r2SCAN+U predicts that monoclinic FeSn2SbO8 (P2) has a theoretical E_gap of 2.34 eV.